Task: estimate the ωB97M-V//PBE0-D3(BJ) result for the gas-phase reaction Zr(CF3)(OMe)3 → Zr(OMe)3 + CF3 (remark: not checked against measurements).
Answer: BDE at 298 K 320.2 kJ/mol, Gibbs energy change on reaction at 298 K and 1 bar 265 kJ/mol, Gibbs energy change on reaction at 500 K and 1 bar 224 kJ/mol and Gibbs energy change on reaction at 700 K and 1 bar 184 kJ/mol

Q: What does CCSD(T)//PBE0-D3(BJ) give for the gas-phase reaction InMe3(NCMe) → InMe3 + MeCN (NCMe: acetonitrile)?
A: The BDE at 298 K is 43.0 kJ/mol.

Q: What does CCSD(T)//PBE0-D3(BJ) give for the gas-phase reaction Ag(OH) → Ag + OH (remark: not checked against measurements)?
A: The BDE at 298 K is 234.1 kJ/mol.

Q: What does CCSD(T)//PBE0-D3(BJ) give for the gas-phase reaction Hf(NMe2)3(dmp) → Hf(NMe2)3 + dmp (dmp: 3-dimethylaminopropyl) (remark: not checked against measurements)?
A: The BDE at 298 K is 367.2 kJ/mol.

Q: What does ωB97M-V//PBE0-D3(BJ) give for the gas-phase reaction MgCl(OEt) → MgCl + OEt (remark: not checked against measurements)?
A: The BDE at 298 K is 390.8 kJ/mol, the Gibbs energy change on reaction at 298 K and 1 bar is 344 kJ/mol, the Gibbs energy change on reaction at 500 K and 1 bar is 310 kJ/mol and the Gibbs energy change on reaction at 700 K and 1 bar is 275 kJ/mol.

Q: What does r2SCAN-D4//PBE0-D3(BJ) give for the gas-phase reaction MgI2 → MgI + I (remark: not checked against measurements)?
A: The BDE at 298 K is 318.9 kJ/mol.

Q: What does r2SCAN-D4//PBE0-D3(BJ) give for the gas-phase reaction Ag(iPr-amd) → Ag + iPr-amd (iPr-amd: N,N'-diisopropylacetamidinato) (remark: not checked against measurements)?
A: The BDE at 298 K is 186.4 kJ/mol.

Task: estimate the PBE0-D3(BJ) result for the gas-phase reaction AlMe2(tBu) → AlMe2 + tBu (remark: not checked against measurements).
Answer: BDE at 298 K 266.9 kJ/mol and ΔS_rxn at 298 K and 1 bar 173 J/(mol K)